Computed values

We ran GFN1-xTB (tight binding) on Ti2SnPtS8 [P3m1] (ε_biax = -1.6% in the (0001) plane) (remark: doubtful: it relaxed to a cell whose proportions differ from the given one's by over 8%) and found that its atomic volume is 16.7 Å3/atom.

When BaGa6 [Cmcm] is calculated with vdW-DF2, the theoretical band-gap energy is 0.00 eV.

We ran BLYP on Cu8Al [C2/m] and found that its theoretical band-gap energy is 0.00 eV.

When Al2Sn2TeSe [P2/m] is calculated with r2SCAN+rVV10, the ρ_calc is 4.540 g/cm³, the average nearest-neighbor distance ⟨dNN⟩ is 2.589 Å, the unit-cell edge length a is 7.206 Å, the lattice parameter b is 4.200 Å, the unit cell dimension c is 12.29 Å and the cell angle beta (conventional cell) is 101.7 degrees.